crystal; space group; case; functional; remark; result
In-Zn-O in the amorphous phase (In:Zn at. ratio 2:1); -; "11 O atoms (those within 4 Å of the defect) at an O vacancy (charge 0; the missing O was bonded to 3 In; nearest metals In at 1.6 Å, In at 2.0 Å, In at 2.3 Å, In at 3.6 Å and In at 3.6 Å)"; DFT (r2SCAN); "not checked against measurements; a learned potential made the glass; it may ionize in a larger cell"; average initial-state O 1s BE shift vs. the same atoms in the defect-free cell 0.05 eV
Cu1 Mg2; Fddd, orthorhombic; (110)-oriented top face, current direction [1-10], single-crystalline, specularity p = 0, setting with a < b < c; r²SCAN + a Boltzmann size-effect model; "not checked against measurements; its bulk resistivity comes from a calculation that missed its lab check"; "295 K resistivity of a square nanowire, 5 nm × 5 nm cross-section 29.9 uOhm cm; 295 K resistivity of a square nanowire, 10 nm × 10 nm cross-section 18.5 uOhm cm; 295 K resistivity of a square nanowire, 20 nm × 20 nm cross-section 12.5 uOhm cm"
amorphous In-Ga-Zn oxide (In:Ga:Zn = 4:2:3); -; "O atom (bonded to 2 In, 1 Ga and 1 Zn; 3.67 Å from the defect) at interstitial H (charge -1; as a hydroxyl; nearest metals Zn at 2.5 Å, Zn at 2.5 Å, In at 2.6 Å, In at 2.9 Å and In at 3.0 Å)"; HSE06 on r²SCAN geometries; "such values missed their lab check; a learned potential made the glass; it may ionize in a larger cell; metals trap two of the electrons, and in HSE06 such forms are almost never as stable as charge +1"; ¹⁷O quadrupolar coupling constant C_Q 2.28 MHz
O_i in a-In2O3; -; charge -2, as an oxide ion, with O bonded to In at 2.09 Å, In at 2.15 Å, In at 2.24 Å, In at 2.34 Å; DFT (r2SCAN); a learned potential made the glass; "maximum harmonic wavenumber ν̃_max of the defect atoms, host held fixed 516 cm^-1; Bader charge q_Bader of that O -1.27 e"
amorphous In-Ga-Zn oxide (In:Ga:Zn = 5:1:6); -; "H that isn't a hydroxyl's at an O vacancy holding one H (charge 0; with one electron trapped on metals)"; HSE06 on r²SCAN geometries; "not checked against measurements; a learned potential made the glass; such forms are almost never the stable ones; most sites may ionize in a larger cell; some sites aren't minima in HSE06"; "isotropic part of the hydrogen-1 hyperfine tensor averaged over 6 sites 80 MHz; lowest ¹H A_iso among 6 sites 6 MHz; highest ¹H isotropic hyperfine coupling A_iso among 6 sites 322 MHz; standard deviation (1σ) of the ¹H isotropic hyperfine coupling constant over 6 sites 121 MHz"
H-passivated Si(100)-2×1 with each dimer atom bonded to one H; -; reaction Si-H* + MoCp2H2 → Si-MoH2(C5H5)* + CpH (MoCp2H2 = bis(cyclopentadienyl)dihydridomolybdenum), A = 1.18 nm² per cell; rev-vdW-DF2//r²SCAN+rVV10; not checked against measurements; "reaction energy before product desorption, relative to the separated reactants 0.61 eV; reaction energy between isolated reactants and isolated products 1.87 eV; ΔE_rxn (separated reactants → separated products, surface annealed) 0.72 eV; energy of desorption of the volatile product 1.26 eV"
Fe_Pt in free-standing monolayer 1T-PtSe2; -; -; rev-vdW-DF2; such values missed their lab check; "(+/0) donor level above the valence band -0.08 eV; donor ionization energy (+/0) 1.39 eV; defect level ε(+1/0) with respect to the vacuum level -5.94 eV; acceptor ionization energy (0/-) 1.00 eV; (0/-) acceptor level below the conduction band 0.30 eV; defect level ε(0/-1) with respect to the vacuum level -4.86 eV"
gaseous ZnHCl; -; name: chlorohydridozinc; binary-encounter-Bethe (BEB) theory on Hartree-Fock orbitals with an ωB97M-V threshold; not checked against measurements; "electron-impact total ionization cross section (TICS) at 12 eV 0.0924 Å²; electron-impact total ionization cross section (TICS) at 15 eV 1.09 Å²; electron-impact total ionization cross section (TICS) at 20 eV 2.69 Å²; electron-impact total ionization cross section (TICS) at 30 eV 4.67 Å²; electron-impact total ionization cross section (TICS) at 50 eV 6.24 Å²; electron-impact total ionization cross section (TICS) at 70 eV 6.54 Å²"
an extra Al atom in amorphous W64B20N16; -; relaxed from the largest voids, mean over sites; RPBE on r²SCAN geometries; "not checked against measurements; a learned potential made the glass"; solution energy relative to bulk Al 0.53 eV
Al0.67Sc0.33N:Mg,O (layered hexagonal, planarity enforced, Mg = 4.17% of cations, O = 4.17% of anions); -; 0 GPa, Al30Sc16Mg2N46O2 quasirandom supercell, single configuration; HSE06 on r²SCAN+rVV10 geometries; this method missed its lab check; calculated band-gap energy (counting any defect levels) 2.9 eV
single gas-phase pair of neutral Y and Bi atoms; -; Bi → Y (at rest), vs. E_lab, classical scattering on the repulsive part of V(r), lowest state found; scalar-relativistic r²SCAN; not checked against measurements; "elastic stopping cross section at 335 eV 837 eV Å²; elastic stopping cross section at 1005 eV 1570 eV Å²; elastic stopping cross section at 3351 eV 2930 eV Å²; elastic stopping cross section at 10052 eV 4820 eV Å²"
OH- and NH-terminated β-Si3N4(0001) (6.0 OH/nm², 6.0 NH/nm²); -; reaction O-H* + HfCp(OMe)3 → O-Hf(OMe)3* + CpH (HfCp(OMe)3 = (cyclopentadienyl)trimethoxohafnium), A = 1.50 nm² per cell; optB88-vdW//r²SCAN+rVV10; "not checked against measurements; the slab has a lower form"; "reaction energy before product desorption, relative to the separated reactants -1.09 eV; reaction energy between isolated reactants and isolated products -0.65 eV; ΔE_rxn (separated reactants → separated products, surface annealed) -0.81 eV; energy of desorption of the volatile product 0.44 eV"
an interstitial H2 molecule in amorphous In-Ga-Zn oxide (In:Ga:Zn = 10:1:1); -; mean over sites beside voids; DD-PBE0; "a learned potential made the glass; not checked against measurements"; "lowest single-step barrier for H2 → M–H + OH (q = 0) 0.43 eV; minimum Ea for one intersite jump of H2 (q = 0) 1.03 eV"
ordered Hf0.5Zr0.5O2; P21, monoclinic; B_i, atomically ordered alloy; DFT (r2SCAN); -; "B–O nearest-neighbour bond length for charge +1 1.45 Å; B–O nearest-neighbour bond length for charge -1 1.47 Å"
aqueous cleavage of the Ge-O bond of Ge(GeH3)3-OGeH3 (a cluster model of germanium's native oxide) by OH⁻; -; 3 added explicit waters, c(etchant) = 1 mol/L, along the associative path; LC-ωPBE-D3(BJ)/SMD//B3LYP-D4; this method missed its lab check; "free energy of the pre-reaction complex with respect to the isolated reactants at 25 °C 30.1 kJ mol⁻¹; Gibbs free energy difference ΔG at 25 °C of transition state 1 (Ge-O formation accompanied by H transfer) with respect to the sum of the isolated reactants 38.3 kJ mol⁻¹; ΔG(INT) vs. separated reactants (adduct, 25 °C) 37.5 kJ mol⁻¹; relative free energy of the product complex (PC) at 25 °C, with the sum of the isolated reactants set to zero 20.7 kJ mol⁻¹"
the Al adatom on Al-terminated D022 Al3Ti(001); -; ideal cut, lowest-energy termination; RPBE; not checked against measurements; effective formation energy at 300 °C relative to the stoichiometric bulk crystal 0.39 eV
Cu1 Lu1 Sn1; P63/mmc, hexagonal; DFT-r2SCAN optimised crystal structure; r²SCAN + spin-orbit coupling + Boltzmann transport with a constant relaxation time; "the same calculation in r2SCAN missed its lab check on Hall coefficients for a constant mean free path; the mean Hall coefficient's sign depends on the scattering that is assumed"; "ordinary RH (B ∥ a, B → 0, 295 K) 1.10 ×10⁻¹⁰ m³/C; 295 K low-field ordinary Hall coefficient (B along c, electrons negative, holes positive) 2.85 ×10⁻¹⁰ m³/C; direction-averaged ordinary low-field Hall coefficient RH at 295 K (negative for electrons) 1.69 ×10⁻¹⁰ m³/C"
cubic GaSb; -; Ti_Ga; hybrid DFT (HSE06); "an unsure finite-size correction; spin-orbit coupling matters here, and is left out; less sure for a partly filled d or f shell; this method missed its lab check"; "acceptor ionization energy (0/-) 0.52 eV; (0/-) acceptor level below the conduction band 0.36 eV"
pristine W(110); -; reaction Si(nPr)(OMe)3 → Si(nPr)(OMe)2* + OMe* (Si(nPr)(OMe)3 = trimethoxy(propyl)silane), A = 1.13 nm² per cell; r²SCAN+rVV10; this method missed its lab check on barriers; transition-state energy referenced to the reactants at infinite separation -2.28 eV
gaseous Ti(tBu)Cl3; -; name: (tert-butyl)trichlorotitanium; r²SCAN-D4//ωB97X-D3(BJ); "not checked against measurements; the ion is at best metastable"; adiabatic ionisation potential (AIP) 8.15 eV
monoclinic ZrO2; -; Cu_Zr, charge +2, spin 3/2, about C1 symmetry, nucleus: Zr with 7 O at 2.04 to 2.36 Å, 2.36 Å from the atom with the most spin; hybrid DFT (HSE06); "not checked against measurements; a lower, rearranged state exists; the ground state is unsure"; "CQ(⁹¹Zr) -36.4 MHz; quadrupolar asymmetry parameter ηQ 0.87"
SiO2 (amorphous, OH surface density 4.1/nm²); -; "etch step (*O)SiF3 + HCOOH(g) → *OH + SiF3(OCHO)(g) (HCOOH breaking the last Si-O back bond; once the site has reacted with 2 HF), at the Si atom initially coordinated to three F at 1.56, 1.57 and 1.57 Å and one O at 1.60 Å, breaking the 1.60 Å bond, 1.45 nm² supercell"; rev-vdW-DF2//r²SCAN+rVV10; "not checked against measurements; a better way to the gas may need less; one patch of a glass that a learned potential made; one site of one small amorphous model; the surface is metastable, as it has a lower form"; E_des of the gaseous product 0.33 eV
Ga-Zn-O in the amorphous phase (Ga:Zn at. ratio 5:1); -; "O atom (bonded to 3 Ga and 1 Zn; 2.14 Å from the defect) at an O vacancy holding one H (charge -1; as H on metal; the missing O was bonded to 3 Ga; nearest metals Ga at 1.5 Å, Ga at 1.7 Å, Ga at 1.9 Å, Ga at 3.3 Å and Ga at 3.5 Å)"; LAK on r²SCAN geometries; "such values missed their lab check; a learned potential made the glass; metals trap two of the electrons, and in HSE06 such forms are almost never as stable as charge +1"; ¹⁷O quadrupolar coupling constant C_Q -2.16 MHz
Zn-doped stepped Ru(10-15) (one substitutional dopant in the top plane); -; -; RPBE on rescaled rev-vdW-DF2 geometries; the same calculation in rev-vdW-DF2 missed its lab check on pure metals; "formation energy of substitutional Zn on the Ru site (referenced to the elemental solids) -1.08 eV; energy of the impurity at this site relative to the same kind of site 3.9 Å deep (negative means more stable here) -1.47 eV"